Calculated properties

Within r2SCAN, ZrNbAl6 in C2/m is found to have an electron-phonon coupling constant λ of 0.186 and an electrons' mean free path at 300 K of 14.07 nm. Sr2Ga2Al in Immm was studied in r2SCAN, where its electron-phonon coupling constant λ equals 0.610 and its electrons' mean free path at 300 K equals 3.509 nm. Within r2SCAN, NbPd2 in Immm is found to have an electron-phonon coupling constant λ of 0.400 and an electrons' mean free path at 300 K of 7.941 nm. Ta2TiN3 in Amm2 was studied in r2SCAN, where its electron-phonon coupling constant λ equals 0.428 and its electrons' mean free path at 300 K equals 3.740 nm. SrCaPdGa in Amm2 was studied in r2SCAN, where its electron-phonon coupling constant λ equals 0.334 and its electrons' mean free path at 300 K equals 7.675 nm. TaTiN2 in Pmma (fixed TaMoN2 cell) was studied in r2SCAN, where its electron-phonon coupling constant λ equals 0.610 and its electrons' mean free path at 300 K equals 3.630 nm. Within PBEsol, RhPt3 in Pmmm is found to have an electron-phonon coupling constant λ of 0.538 and an electrons' mean free path at 300 K of 4.494 nm. AgAl7 in P2/m was studied in r2SCAN, where its electron-phonon coupling constant λ equals 0.411 and its electrons' mean free path at 300 K equals 14.81 nm. Within r2SCAN, C54 TiGe2 in Fddd is found to have an electron-phonon coupling constant λ of 0.294 and an electrons' mean free path at 300 K of 11.48 nm. Within r2SCAN, Y2PtCuAl4 in Amm2 is found to have an electron-phonon coupling constant λ of 0.204 and an electrons' mean free path at 300 K of 12.65 nm. Zr2CN in Pmmn (fixed Nb2CN cell) was studied in r2SCAN, where its electron-phonon coupling constant λ equals 0.334 and its electrons' mean free path at 300 K equals 15.61 nm. Zr2InAl in Cmmm was studied in r2SCAN, where its electron-phonon coupling constant λ equals 0.450 and its electrons' mean free path at 300 K equals 6.481 nm. Within PBEsol, Li2RhGa in F-43m is found to have an electron-phonon coupling constant λ of 0.290 and an electrons' mean free path at 300 K of 12.45 nm. Ge3C in R3m (ε_[11-20] = -0.75%, uniaxial) was studied in PBEsol, where its electron-phonon coupling constant λ equals 0.329 and its electrons' mean free path at 300 K equals 7.659 nm. NbVB4 in Pmma (2 + 2 superlattice) was studied in r2SCAN, where its electron-phonon coupling constant λ equals 0.630 and its electrons' mean free path at 300 K equals 5.265 nm. Within r2SCAN, MoNbV4 in F-43m is found to have an electron-phonon coupling constant λ of 0.141 and an electrons' mean free path at 300 K of 15.02 nm. Zr3TiSi4 in Pm was studied in r2SCAN, where its electron-phonon coupling constant λ equals 0.147 and its electrons' mean free path at 300 K equals 15.30 nm. Within PBEsol, TiAu5 in P-62m (remark: doubtful) is found to have an electron-phonon coupling constant λ of 0.344. Ca2CuSi in Amm2 (on the lattice of Ca2IrSi) was studied in PBEsol, where its electron-phonon coupling constant λ equals 0.429 and its electrons' mean free path at 300 K equals 4.440 nm. Within r2SCAN, AuPd in Pmma (fixed AuAg cell) is found to have an electron-phonon coupling constant λ of 0.232 and an electrons' mean free path at 300 K of 19.20 nm. Ta3Al5 in Fmm2 was studied in r2SCAN, where its electron-phonon coupling constant λ equals 0.684 and its electrons' mean free path at 300 K equals 2.823 nm. Within PBEsol, ZrWTiN2 in Cc (remark: doubtful) is found to have an electron-phonon coupling constant λ of 0.277 and an electrons' mean free path at 300 K of 5.200 nm. Within r2SCAN, HfZrCN in Pmn21 is found to have an electron-phonon coupling constant λ of 0.436 and an electrons' mean free path at 300 K of 7.795 nm. RuO2 in P42/mnm (+1.8% shear strain between [110] and [001]) was studied in PBEsol, where its electron-phonon coupling constant λ equals 0.891 and its electrons' mean free path at 300 K equals 4.351 nm. Within PBEsol, IrPtAl2 in Cmme (on the lattice of IrCuAl2) is found to have an electron-phonon coupling constant λ of 0.344 and an electrons' mean free path at 300 K of 7.700 nm. Within r2SCAN, MgLaCuZn in F-43m is found to have an electron-phonon coupling constant λ of 0.457 and an electrons' mean free path at 300 K of 5.178 nm. MgAl in Cmcm was studied in PBEsol, where its electron-phonon coupling constant λ equals 0.427 and its electrons' mean free path at 300 K equals 15.33 nm. NiSbSe in Pmn21 (fixed CuSbSe cell) was studied in r2SCAN, where its electron-phonon coupling constant λ equals 0.374 and its electrons' mean free path at 300 K equals 5.811 nm. RbSrMg4 in F-43m was studied in r2SCAN, where its electron-phonon coupling constant λ equals 0.449 and its electrons' mean free path at 300 K equals 6.532 nm. MoZrTa2Si2 in Fmm2 was studied in r2SCAN, where its electron-phonon coupling constant λ equals 0.357 and its electrons' mean free path at 300 K equals 4.383 nm. Within r2SCAN, NiAgGaAl in F-43m is found to have an electron-phonon coupling constant λ of 0.511 and an electrons' mean free path at 300 K of 9.323 nm. PtAl7 in P-1 was studied in r2SCAN, where its electron-phonon coupling constant λ equals 0.452 and its electrons' mean free path at 300 K equals 10.43 nm.